compound & space group & system & method & remark & result \\
\hline
wurtz-stannite MgCu2SiS4 & - & biaxially strained by +1.5% in the (001) plane, cell otherwise fixed & r2SCAN & - & minimum optical phonon frequency ω_min at the Γ point (imaginary modes negative) 61.91 cm^-1; mean clamped-ion dielectric constant 5.963; zero-frequency electronic refractive index (directional average) 2.442 \\
tetragonal NbNiCu intermetallic & #107 & - & PBEsol & - & minimum optical phonon frequency ω_min at the Γ point (imaginary modes negative) 163.1 cm^-1 \\
cubic Ru2AlSi (ruthenium aluminum silicide) & #225 & uniaxial strain ∥ [110]: +0.5% & PBEsol & - & minimum optical phonon frequency ω_min at the Γ point (imaginary modes negative) 190.4 cm^-1 \\
chalcopyrite MgSiP2 & I-42d & +2% uniaxial strain along [110] & PBEsol & - & minimum optical phonon frequency ω_min at the Γ point (imaginary modes negative) 116.0 cm^-1 \\
rhombohedral Na3MnH6 (sodium manganese hydride) & #148 & -3.6% (11-20) biaxial strain & HSEsol & - & minimum optical phonon frequency ω_min at the Γ point (imaginary modes negative) 100.2 cm^-1 \\
cubic Be4SO7 & #216 & - & PBEsol & - & minimum optical phonon frequency ω_min at the Γ point (imaginary modes negative) 173.6 cm^-1; signed birefringence (n_ε − n_ω) 0.000 \\
tetragonal O & #136 & - & SevenNet-0+D3(BJ) (machine-learned potential) & doubtful: it relaxed to a cell whose proportions differ from the given one's by over 8% & minimum optical phonon frequency ω_min at the Γ point (imaginary modes negative) -59.26 cm^-1 \\
tetragonal AgScGeO4 & #82 & - & PBEsol & - & minimum optical phonon frequency ω_min at the Γ point (imaginary modes negative) 57.95 cm^-1; mean clamped-ion dielectric constant 3.579; zero-frequency electronic refractive index (directional average) 1.892; signed birefringence (n_ε − n_ω) -0.035 \\
orthorhombic ordered Sc0.8Ga0.2N & #71 & - & r2SCAN & - & minimum optical phonon frequency ω_min at the Γ point (imaginary modes negative) 48.81 cm^-1 \\
monoclinic SnMoTe4 (tin molybdenum telluride) & #8 & - & r2SCAN+rVV10 & - & minimum optical phonon frequency ω_min at the Γ point (imaginary modes negative) 49.87 cm^-1 \\
orthorhombic Hf3TiIn intermetallic & #44 & [100] axis strained by +3%, remaining dimensions unchanged & MACE-MPA-0 (machine-learned potential) & - & minimum optical phonon frequency ω_min at the Γ point (imaginary modes negative) 50.13 cm^-1 \\
rhombohedral Sc2SiTe & #166 & +2% (10-10) biaxial strain & r2SCAN & - & minimum optical phonon frequency ω_min at the Γ point (imaginary modes negative) 120.9 cm^-1 \\
monoclinic Ta2W2Mo intermetallic & #12 & - & r2SCAN & - & minimum optical phonon frequency ω_min at the Γ point (imaginary modes negative) 118.5 cm^-1 \\
tetragonal BaScSiF & #129 & +0.75% (100) biaxial strain & r2SCAN & - & minimum optical phonon frequency ω_min at the Γ point (imaginary modes negative) 59.01 cm^-1 \\
Cs2TeCl4I2 & I4/mmm & - & PBEsol & - & minimum optical phonon frequency ω_min at the Γ point (imaginary modes negative) 10.98 cm^-1; mean clamped-ion dielectric constant 4.355; zero-frequency electronic refractive index (directional average) 2.087; signed birefringence (n_ε − n_ω) 0.341 \\
Mo2WRu3Ni6 & C2/m & - & PBEsol & - & minimum optical phonon frequency ω_min at the Γ point (imaginary modes negative) 86.80 cm^-1 \\